Computed values

## beta-Si$_3$N$_4$ (0001) (clean surface), surface N atom (bonded to 2 Si, and to Ga of the adsorbate; 0.3 Å below the adsorbate-free surface's top heavy atom; one of 3 alike) beside reacted GaEt3 (split into C2H5Ga (on N) and 2 × C2H5 (on Si)), coverage 0.67 per nm²
r²SCAN ΔSCF on r²SCAN+rVV10 geometries results
remark: its lab check passed, but had no case like this; the surface is metastable, as it has a lower form; other products may be lower
E$_B$(N 1s) (adsorbate-free surface E$_{vac}$ = 0, calibrated to one experimental line): 402.23 eV
N 1s BE shift from the substrate signal: -0.40 eV
ΔBE_initial(N 1s) vs. substrate peak: -0.12 eV
final-state contribution to the N 1s core-level shift relative to the substrate peak: -0.28 eV

## clean m-HfO$_2$(001), N atom (in C4H13N2Si; bonded to 2 C and Si, and to Hf of the surface) of reacted SiH(NMe2)3 (split into C4H13N2Si (on Hf and O) and C2H6N (on Hf)), coverage 0.95 per nm²
r²SCAN ΔSCF on r²SCAN+rVV10 geometries results
remark: its lab check passed, but had no case like this; the surface is metastable, as it has a lower form; other products may be lower
E$_B$(N 1s) (adsorbate-free surface E$_{vac}$ = 0, calibrated to one experimental line): 404.46 eV